Computed values

Compound, Space group, System, Theory, Remark, Formation enthalpy [eV]
Ti6NiBi2, P31m, "neutral Ti vacancy (13-fold site), 27-atom cell, from the pure elements", r2SCAN, -, 1.7
Hf2ZrSn2Se10, No. 2, "neutral zirconium on the hafnium site, 30-atom cell, from the pure elements", OFR2, doubtful: it includes the strain energy of another functional's geometry, -0.1
Cd7HgS2Se6, No. 156, "neutral mercury on the sulfur site (next to 3 Cd and 1 Hg), 32-atom cell, from the pure elements", PBEsol, -, 2.9
BaPt3Cu2, No. 191, "neutral copper vacancy defect, 36-atom cell, from the pure elements", r2SCAN, -, 0.9
ZrPtSe2Te2, P-3m1, "neutral Te vacancy, 24-atom cell, from the pure elements", r2SCAN+SOC, doubtful: it includes the strain energy of another functional's geometry, 1.5
NiZnGa, No. 131, "neutral nickel vacancy defect, 24-atom cell, from the pure elements", r2SCAN, -, 1.5
Ba2LaFe3O9, No. 164, "neutral iron vacancy defect (site 2 of 2), 45-atom cell, from the pure elements", PBEsol, -, 3.2
Pd6Ag5Sn, No. 10, "neutral tin on the silver site (next to 2 Ag, 8 Pd and 2 Sn), 24-atom cell, from the pure elements", r2SCAN+SOC, doubtful: it includes the strain energy of another functional's geometry, -1.0
In2SbBi, No. 122, "neutral indium on the bismuth site, 32-atom cell, from the pure elements", r2SCAN, doubtful, 0.8
Au12AgZn3, No. 123, "neutral gold vacancy defect (site 4 of 5), 32-atom cell, from the pure elements", AM05, doubtful: it includes the strain energy of another functional's geometry, 1.2
Hf4ZrS8Te2, No. 156, "neutral zirconium on the hafnium site (site 4 of 4), 45-atom cell, from the pure elements", r2SCAN, doubtful: it includes the strain energy of another functional's geometry, -0.1
Ba2Au4Zn3Ga, No. 115, "neutral gold on the zinc site (5-fold site), 30-atom cell, from the pure elements", PBEsol, -, 0.0
SrLaAg2Ge2, No. 164, "neutral carbon at an interstitial site, 24-atom cell, from the pure elements", HSE06, doubtful: it includes the strain energy of another functional's geometry, 2.1
RbLiSiF6, No. 149, "neutral fluorine self-interstitial, 27-atom cell, from the pure elements", PBEsol, -, 0.9
Gd2SCl4, No. 15, "neutral chlorine vacancy defect (next to 2 Gd), 28-atom cell, from the pure elements", PET-OMat-S (machine-learned potential), -, 3.0
TiCu2Al, P2/m, "neutral Al-on-Cu antisite (next to 4 Al, 6 Cu and 2 Ti), 36-atom cell, from the pure elements", MACE-MPA-0 (machine-learned potential), -, -0.5
La2Pt8P, No. 8, "neutral platinum vacancy defect (site 5 of 5), 33-atom cell, from the pure elements", PET-MAD-S 1.6 (machine-learned potential), -, 1.8
NaCdSb, P4/nmm, "neutral Cd vacancy, 24-atom cell, from the pure elements", PBEsol, doubtful, 0.8
Cs2LaLuS4, No. 164, "neutral lanthanum vacancy defect, 32-atom cell, from the pure elements", MACE-MPA-0 (machine-learned potential), -, 9.4
Ti3Rh2In3, No. 189, "neutral rhodium on the titanium site, 24-atom cell, from the pure elements", HSE06, doubtful: it includes the strain energy of another functional's geometry, 1.1
In5Ga3As5Sb3, No. 8, "neutral indium self-interstitial, 48-atom cell, from the pure elements", HSE06, doubtful, 2.2
SrHfP2O8, No. 12, "neutral oxygen vacancy defect (site 1 of 3), 36-atom cell, from the pure elements", PBEsol, -, 4.6
HfZrTi4N6, No. 156, "neutral nitrogen vacancy defect (site 2 of 6), 48-atom cell, from the pure elements", MACE-MPA-0 (machine-learned potential), -, 3.0
ScCoP, No. 157, "neutral cobalt vacancy defect, 27-atom cell, from the pure elements", WC, doubtful: it includes the strain energy of another functional's geometry, 1.3
Al6NP4As, No. 6, "neutral phosphorus on the arsenic site, 48-atom cell, from the pure elements", HSE06, doubtful: it includes the strain energy of another functional's geometry, -0.4
Ta7Nb9, No. 221, "neutral tantalum vacancy defect (site 1 of 3), 32-atom cell, Nb-rich", PBEsol, -, 2.6
NaTi5Se8, No. 12, "neutral selenium self-interstitial, 28-atom cell, from the pure elements", r2SCAN+SOC, doubtful: it includes the strain energy of another functional's geometry, 1.1
Sn2Ge3SeTe4, No. 8, "neutral tellurium vacancy defect (site 2 of 4), 30-atom cell, from the pure elements", LDA, doubtful: it includes the strain energy of another functional's geometry, 2.7
Zr3Pt4Sb4, No. 121, "neutral antimony on the zirconium site (site 1 of 2), 33-atom cell, from the pure elements", PET-OMat-S (machine-learned potential), -, 2.5
Ti2TaNbC4, No. 47, "neutral carbon vacancy defect (next to 2 Ta and 4 Ti), 32-atom cell, from the pure elements", HSE06, doubtful: it includes the strain energy of another functional's geometry, 0.9
GaAlAsSb, P-4m2, "neutral Al vacancy (next to 4 Sb), 32-atom cell, from the pure elements", r2SCAN, doubtful, 2.6
Hf2TiRh2NiAl3, No. 38, "neutral rhodium vacancy defect, 27-atom cell, from the pure elements", r2SCAN, -, 3.2